Ba₂Cu₂ThTe₅ in Cm, no. 8 by r2SCAN+rVV10 => net magnetic moment 0.00 μB/atom
CrB-type VB in Cmcm, no. 63 by PBE => net magnetic moment 0.00 μB/atom
Nb₂Sn₅ in P1̄, no. 2 by r2SCAN+rVV10 => net magnetic moment 0.00 μB/atom
LaRhPb in P6̄2m, no. 189 by PBE => net magnetic moment 0.00 μB/atom
AcPdN in P4₂/mmc, no. 131 by r²SCAN => net magnetic moment 0.00 μB/atom
Cs2S2O6 in P63mc by r²SCAN => net magnetic moment 0.00 μB/atom
VFeP₂ in P6₃/mmc, no. 194 by r²SCAN (remark: the magnetic order is undecided) => net magnetic moment 0.00 μB/atom
MgRhF₅ in C2/c, no. 15 by r²SCAN => net magnetic moment 0.00 μB/atom